| Crystal | Space group | Theory | Result |
|---|---|---|---|
| monoclinic KSb2 (potassium antimonide) | C2/m | HSEsol | V/N 34.5 A^3/atom |
| monoclinic K3Cl7 (potassium chloride) | C2/m | hybrid DFT (HSE06) | theoretical band-gap energy 3.55 eV |